First-principles data

With r²SCAN, we obtain for an O atom (bonded to 3 In; 2.59 Å from the defect) at interstitial H (charge -1; as H on metal; nearest metals In at 1.8 Å, Zn at 1.9 Å, In at 2.7 Å, Zn at 2.8 Å and Zn at 3.6 Å) in amorphous mixed oxide of indium, gallium and zinc in the atomic proportions 5:1:3 (remark: not checked against measurements; a learned potential made the glass; usually not the lowest form at this charge; without the cell's charged background, about 0.2 eV higher per unit of positive charge; with the core hole its sign may differ) an O 1s binding energy shift without final-state effects, relative to the O average in the defect-free film of -0.57 eV and an O 1s binding energy shift in the initial-state approximation, relative to the same atom without the defect of -0.30 eV.
Calculations on Ta(N(CH₃)₂)5 adsorbed on a (110)-oriented, aluminum-terminated Al₃Ta substrate with optB88-vdW//rev-vdW-DF2 (remark: the same calculation in rev-vdW-DF2 missed its lab check) yield an adsorption energy (negative values indicate binding) of -1.06 eV and a formation energy (reference phases: Ta(s), CH₄(g), NH₃(g), H₂(g)) of 6.97 eV.
With HSE06-D3(BJ)//r2SCAN+rVV10 with a ωB97M-V cluster correction, we obtain for the etch step (*O)2SiF2 + FNO(g) → (*O)SiF3 + *ONO (FNO breaking the Si-O back bond; once the site has reacted with 1 HF) on hydroxylated α-cristobalite SiO₂(101) (4.9 OH/nm², single silanols) (1.63 nm² cell) (remark: r2SCAN+rVV10 missed its lab check on barriers; a lower path may exist) an E_act (adsorbed reactants → TS) of 0.62 eV, a saddle-point energy relative to the separated-reactant asymptote of 0.21 eV and an Ea,rev of 0.26 eV.
With RPBE ΔSCF on r2SCAN+rVV10 geometries, we obtain for a C atom (bonded to H and 2 C; one of 4 alike) of intact adsorbed benzotriazole on clean TiN(100) surface (coverage 0.86 per nm²) (remark: its lab check passed, but had no case like this) a C 1s core-level binding energy relative to EF (calibrated against one experimental peak) of 284.49 eV.
Calculations on Al on Si's site next to interstitial Ni in diamond cubic Si in Fd-3m (in its lowest form at each charge) with HSE06 yield a relaxation volume ΔV_rel of the 0 charge state of 11.8 Å^3, a minimum dE_f/dε over defect orientations for biaxial tensile strain in the (001) plane, charge state 0 of -105 meV/%, a max. slope of formation energy vs. (001) biaxial tensile strain across orientational variants of the defect, charge 0 of -64 meV/%, a dE_f/dε for uniaxial stress ∥ [110] (ε > 0 in tension, q = 0, min. over orientations) of -57 meV/% and a strain derivative of the defect formation energy for uniaxial stress along [110] (tensile strain positive), charge state 0, maximum over defect orientations of -2 meV/%.
With PBEsol, we obtain for Nb at the Σ13 (510)[001] symmetric tilt grain boundary in bcc Mo (one solute atom per 0.76 nm²) (remark: the same calculation in r2SCAN missed its lab check) a segregation energy at the most stable site, relative to a substitutional site in bulk Mo (negative = favorable segregation) of -0.42 eV.
Calculations on IrZr in Cmcm ((111) top surface, current in that plane and perpendicular to [10-1], single crystal with fully diffuse surfaces) with r2SCAN + a Boltzmann size-effect model (remark: not checked against measurements; its bulk resistivity comes from a calculation that missed its lab check) yield an electrical resistivity at T = 295 K for a square cross-section interconnect line with 5 nm width of 156 μΩ-cm, an electrical resistivity at T = 295 K for a square cross-section interconnect line with 10 nm width of 99.2 μΩ-cm and an electrical resistivity at T = 295 K for a square cross-section interconnect line with 20 nm width of 70.0 μΩ-cm.
Calculations on one excess Mo atom in hydrogenated a-SiN at 20 at.% H (charge 0, mean over cells' lowest sites) with r2SCAN+rVV10 on r2SCAN geometries (remark: not checked against measurements; the glass is a bond-switching model; the glass settled further in some cells) yield a heat of solution relative to bulk Mo of 2.74 eV and a solution energy relative to a free Mo atom of -3.24 eV.